First-principles data

Nb2Fe3Co (P63/mmc) by r2SCAN meta-GGA => electronic density of states near the Fermi level (within about 0.4 eV) 1.025 states/eV per atom, DOS spin polarization near EF 11.65 %, max. atomic spin moment ms 2.637 μB
Fe4Pd4Ni (I4/mmm, No. 139), (001)-oriented surface, 5.4 Å thin film by HISS => max. atomic spin moment ms 3.519 μB
TiTa5NiPt (Pmm2, No. 25) by DFT (PBEsol) => aggregate compressional wave velocity VP 4.861 km/s, transverse wave speed cT in a polycrystalline solid 2.640 km/s, Debye temperature from elastic wave velocities 346.4 K
PdNb2S6 (C2/m, No. 12), two-dimensional (2D) nanosheet, 1L nanosheet by r²SCAN+D3(BJ) => electronic density of states near the Fermi level (within about 0.2 eV) 0.142 states/eV per atom